[r²SCAN] Zr₂V₃Ru (No. 194): zirconium phonon band centre = 167 cm⁻¹, vanadium phonon band centre = 208 cm⁻¹, ruthenium phonon band centre = 170 cm⁻¹